Simulation summary

intermetallic Ba3Ag3Al8 [No. 71] by DFT-r2SCAN → average volume of barium atoms by Bader partitioning 29.1 Å^3, average volume of silver atoms by Bader partitioning 30.0 Å^3, average volume of aluminum atoms by Bader partitioning 21.0 Å^3
KCe(NH2)4 [No. 15] by DFT-r2SCAN → average volume of potassium atoms by Bader partitioning 21.4 Å^3, average volume of cerium atoms by Bader partitioning 19.7 Å^3, average volume of nitrogen atoms by Bader partitioning 20.2 Å^3, average volume of hydrogen atoms by Bader partitioning 5.5 Å^3
Cu3ZnV4O14 [P1] by r2SCAN+U → average volume of copper atoms by Bader partitioning 10.8 Å^3, average volume of zinc atoms by Bader partitioning 10.1 Å^3, average volume of vanadium atoms by Bader partitioning 7.5 Å^3, average volume of oxygen atoms by Bader partitioning 15.7 Å^3
Ag3SbTe4 [Pmn21] by r2SCAN+rVV10 → average volume of silver atoms by Bader partitioning 25.2 Å^3, average volume of antimony atoms by Bader partitioning 29.1 Å^3, average volume of tellurium atoms by Bader partitioning 38.7 Å^3
Ti6Zn5Ga [Cmmm] by DFT-r2SCAN → average volume of titanium atoms by Bader partitioning 12.1 Å^3, average volume of zinc atoms by Bader partitioning 18.0 Å^3, average volume of gallium atoms by Bader partitioning 20.5 Å^3
intermetallic MoPdAu [No. 107] by DFT-r2SCAN → average volume of molybdenum atoms by Bader partitioning 13.9 Å^3, average volume of palladium atoms by Bader partitioning 15.6 Å^3, average volume of gold atoms by Bader partitioning 17.8 Å^3
Sr5Sb2O2 [Ima2] by r2SCAN+rVV10 → average volume of strontium atoms by Bader partitioning 20.7 Å^3, average volume of antimony atoms by Bader partitioning 58.7 Å^3, average volume of oxygen atoms by Bader partitioning 20.7 Å^3
intermetallic Au4InSn5 [No. 71] by DFT-r2SCAN → average volume of gold atoms by Bader partitioning 27.0 Å^3, average volume of indium atoms by Bader partitioning 25.6 Å^3, average volume of tin atoms by Bader partitioning 24.4 Å^3
gadolinium rhodium gallium germanide Gd2RhGa4Ge2 [No. 139] by DFT-r2SCAN → average volume of gadolinium atoms by Bader partitioning 18.6 Å^3, average volume of rhodium atoms by Bader partitioning 19.4 Å^3, average volume of gallium atoms by Bader partitioning 16.1 Å^3, average volume of germanium atoms by Bader partitioning 27.4 Å^3
intermetallic SrZn2GaAl [No. 44] by DFT-r2SCAN → average volume of strontium atoms by Bader partitioning 19.0 Å^3, average volume of zinc atoms by Bader partitioning 20.7 Å^3, average volume of gallium atoms by Bader partitioning 25.9 Å^3, average volume of aluminum atoms by Bader partitioning 15.0 Å^3
Ag8Zn2Sn [C2/m] by DFT-r2SCAN → average volume of silver atoms by Bader partitioning 18.8 Å^3, average volume of zinc atoms by Bader partitioning 13.5 Å^3, average volume of tin atoms by Bader partitioning 21.2 Å^3
Ni(SCN)2 [No. 12] by r2SCAN+rVV10 → average volume of nickel atoms by Bader partitioning 9.9 Å^3, average volume of carbon atoms by Bader partitioning 9.5 Å^3, average volume of nitrogen atoms by Bader partitioning 17.0 Å^3, average volume of sulfur atoms by Bader partitioning 23.3 Å^3
intermetallic SrPt2Al [No. 166] by DFT-r2SCAN → average volume of strontium atoms by Bader partitioning 17.1 Å^3, average volume of platinum atoms by Bader partitioning 26.0 Å^3, average volume of aluminum atoms by Bader partitioning 7.3 Å^3
calcium titanium oxide Ca4Ti4O11 [No. 6] by r2SCAN+U → average volume of calcium atoms by Bader partitioning 11.7 Å^3, average volume of titanium atoms by Bader partitioning 8.8 Å^3, average volume of oxygen atoms by Bader partitioning 13.1 Å^3
C12H22Er2O23 [P1] by r2SCAN+rVV10 → average volume of erbium atoms by Bader partitioning 11.9 Å^3, average volume of hydrogen atoms by Bader partitioning 3.0 Å^3, average volume of carbon atoms by Bader partitioning 5.4 Å^3, average volume of oxygen atoms by Bader partitioning 15.4 Å^3
intermetallic NaCaTlSn [No. 216] by DFT-r2SCAN → average volume of sodium atoms by Bader partitioning 9.7 Å^3, average volume of calcium atoms by Bader partitioning 15.7 Å^3, average volume of thallium atoms by Bader partitioning 38.0 Å^3, average volume of tin atoms by Bader partitioning 47.6 Å^3
intermetallic Mg6AuAl2 [No. 189] by DFT-r2SCAN → average volume of magnesium atoms by Bader partitioning 7.5 Å^3, average volume of gold atoms by Bader partitioning 45.0 Å^3, average volume of aluminum atoms by Bader partitioning 44.7 Å^3
barium cadmium sulfide BaCdS2 [No. 62] by r2SCAN+rVV10 → average volume of barium atoms by Bader partitioning 26.3 Å^3, average volume of cadmium atoms by Bader partitioning 19.2 Å^3, average volume of sulfur atoms by Bader partitioning 29.8 Å^3
Rb2UIBr5 [Cm] by r2SCAN+U → average volume of rubidium atoms by Bader partitioning 31.8 Å^3, average volume of uranium atoms by Bader partitioning 20.3 Å^3, average volume of iodine atoms by Bader partitioning 53.1 Å^3, average volume of bromine atoms by Bader partitioning 43.7 Å^3
intermetallic Y4ScCu5 [No. 123] by DFT-r2SCAN → average volume of yttrium atoms by Bader partitioning 16.7 Å^3, average volume of scandium atoms by Bader partitioning 12.0 Å^3, average volume of copper atoms by Bader partitioning 24.2 Å^3
SrCo2In9 [P6/mmm] by DFT-r2SCAN → average volume of strontium atoms by Bader partitioning 23.7 Å^3, average volume of cobalt atoms by Bader partitioning 15.2 Å^3, average volume of indium atoms by Bader partitioning 24.8 Å^3
intermetallic CaLaRhPd [No. 38] by DFT-r2SCAN → average volume of calcium atoms by Bader partitioning 14.2 Å^3, average volume of lanthanum atoms by Bader partitioning 23.1 Å^3, average volume of rhodium atoms by Bader partitioning 27.7 Å^3, average volume of palladium atoms by Bader partitioning 28.7 Å^3
potassium zinc telluride K2ZnTe2 [No. 72] by r2SCAN+rVV10 → average volume of potassium atoms by Bader partitioning 23.4 Å^3, average volume of zinc atoms by Bader partitioning 15.8 Å^3, average volume of tellurium atoms by Bader partitioning 55.5 Å^3
intermetallic Sr5Pt3 [No. 130] by DFT-r2SCAN → average volume of strontium atoms by Bader partitioning 21.9 Å^3, average volume of platinum atoms by Bader partitioning 44.5 Å^3